Q: What does MACE-MPA-0 (machine-learned potential) give for C substituting for Ge in GeSe2 in I-42d (1 in 10)?
A: The ΔE_sub is 3.20 eV.

Task: estimate the MACE-MPA-0 (machine-learned potential) result for a tin dopant on a platinum site (site 1 of 2) in AlPt₂ in Pnma, no. 62 (1 in 16).
Answer: ΔE_sub 1.32 eV

Task: estimate the PET-OMat-S (machine-learned potential) result for an iron dopant on a copper site (next to 8 Cu and 4 Rh) in Cu₆NiRh in P4/mmm, no. 123 (1 in 24).
Answer: ΔE_sub -0.24 eV

Q: What does r2SCAN meta-GGA give for Ta substituting for Hf (8-fold site) in Hf5In3 in P63/mcm (1 in 20)?
A: The ΔE_sub is 0.34 eV.

Task: estimate the DFT (PBEsol) result for a vanadium dopant on a tungsten site (next to 8 W) in Mo₂NbW₃ in P4/mmm, no. 123 (1 in 12).
Answer: ΔE_sub -0.30 eV

Q: What does r2SCAN meta-GGA give for a cobalt dopant on a manganese site in Al₄MnPd₃ in P4/mmm, no. 123 (1 in 4) (remark: doubtful)?
A: The ΔE_sub is 0.07 eV.

Task: estimate the DFT (PBEsol) result for S substituting for N in CaLa2SnN in P2/m (1 in 6).
Answer: ΔE_sub -0.14 eV

Task: estimate the DFT (PBEsol) result for a selenium dopant on a phosphorus site (site 4 of 4) in P₄Zr₇ in P-1, no. 2 (1 in 16).
Answer: ΔE_sub 0.47 eV

Task: estimate the MACE-MPA-0 (machine-learned potential) result for a lead dopant on a tin site in AuCaLaSn in F-43m, no. 216 (1 in 8).
Answer: ΔE_sub 0.33 eV

Q: What does HSE06 hybrid DFT give for a nitrogen dopant on a carbon site (site 3 of 8) in C₈Si₅Ti₃ in Pm, no. 6 (1 in 16)?
A: The ΔE_sub is -2.02 eV.

Task: estimate the HSE06 hybrid DFT result for Ge substituting for In in TiAl3-type Pd3In in I4/mmm (1 in 8).
Answer: ΔE_sub 0.57 eV

Q: What does r2SCAN meta-GGA give for an yttrium dopant on a scandium site (6-fold site) in Cl₁₂Sc₇ in R-3, no. 148 (1 in 14)?
A: The ΔE_sub is -0.24 eV.